{"formula": "CrPt5As", "sg": "P4/mmm", "case": "Al substituting for Pt (12-fold site), 1 in 20", "xc": "r²SCAN", "density of states within about 0.4 eV of the Fermi level [states/eV per atom]": 0.636, "spin polarisation near the Fermi level [%]": 58.80, "net spin moment of the cell [μB]": 14.48, "largest spin moment on one atom [μB]": 3.326}
{"formula": "TaSi₂", "sg": "P3₁12", "case": "Co atom occupying a Ta lattice site, 1 out of 9", "xc": "HSE06", "density of states within about 0.4 eV of the Fermi level [states/eV per atom]": 0.236}
{"formula": "Ru₂RhAl₃", "sg": "P4/mmm", "case": "neutral Ru vacancy, 24-atom supercell", "xc": "r2SCAN+SOC", "density of states within about 0.4 eV of the Fermi level [states/eV per atom]": 0.475}
{"formula": "Co2Al5", "sg": "P63/mmc", "case": "Cd substituting for Al (next to 10 Al and 3 Co), 1 in 20", "xc": "HSE06", "density of states within about 0.4 eV of the Fermi level [states/eV per atom]": 0.224}
{"formula": "La₂Au₃ZnGa₄", "sg": "P4̄m2", "case": "neutral antisite La on the Au sublattice (4-fold site), 30-atom supercell", "xc": "PBEsol", "density of states within about 0.4 eV of the Fermi level [states/eV per atom]": 0.464}
{"formula": "W3VS7Se", "sg": "Pm", "xc": "LDA", "density of states within about 0.4 eV of the Fermi level [states/eV per atom]": 0.304}
{"formula": "AgCu₃Zn₄", "sg": "P4/mmm", "xc": "r²SCAN", "density of states within about 0.4 eV of the Fermi level [states/eV per atom]": 0.242}
{"formula": "Nb₅PdSe₈", "sg": "Pm", "case": "large pair separation", "xc": "HSE06", "density of states within about 0.4 eV of the Fermi level [states/eV per atom]": 0.275}
{"formula": "FeCo₃PtNi₃", "sg": "P2/m", "case": "Mn atom occupying a Co lattice site (next to 2 Co, 2 Fe, 6 Ni and 2 Pt), 1 out of 12", "xc": "PBEsol", "density of states within about 0.4 eV of the Fermi level [states/eV per atom]": 1.105, "spin polarisation near the Fermi level [%]": -46.57, "net spin moment of the cell [μB]": 41.49, "largest spin moment on one atom [μB]": 3.038}
{"formula": "TaNb5As3P3", "sg": "Imm2", "case": "neutral Nb vacancy (site 2 of 5), 48-atom cell", "xc": "HSEsol", "density of states within about 0.4 eV of the Fermi level [states/eV per atom]": 0.260}
{"formula": "Hf₅TaW₂C₈", "sg": "P2/m", "xc": "r²SCAN", "density of states within about 0.4 eV of the Fermi level [states/eV per atom]": 0.246, "energy of mixing from Ta3WC4 and Hf3WC4 in the R-3m structure [meV/atom]": -21.41}
{"formula": "W₅Mo₇", "sg": "P2/m", "case": "neutral Mo vacancy (site 2 of 4), 24-atom supercell", "xc": "r2SCAN+D3(BJ)-ATM", "density of states within about 0.4 eV of the Fermi level [states/eV per atom]": 0.532}
{"formula": "MgIn12Sn3", "sg": "P4/mmm", "xc": "mBEEF", "density of states within about 0.4 eV of the Fermi level [states/eV per atom]": 0.414}
{"formula": "BaLaAl2O6", "sg": "Fm-3m", "case": "neutral O vacancy, 40-atom cell", "xc": "r2SCAN+D3(BJ)-ATM", "density of states within about 0.4 eV of the Fermi level [states/eV per atom]": 0.495}
{"formula": "TaMoS₃Te", "sg": "P2/m", "case": "W atom occupying a Mo lattice site, 1 out of 4", "xc": "r2SCAN+D3(BJ)", "density of states within about 0.4 eV of the Fermi level [states/eV per atom]": 0.443}
{"formula": "Hf₃Nb₄C₂N₅", "sg": "P1", "case": "O atom occupying a N lattice site (site 3 of 5), 1 out of 10", "xc": "HSE06", "remark": "doubtful: the cells may differ in a second way, such as a distortion that only some of them made, so their differences needn't come from the stated change", "density of states within about 0.4 eV of the Fermi level [states/eV per atom]": 0.209}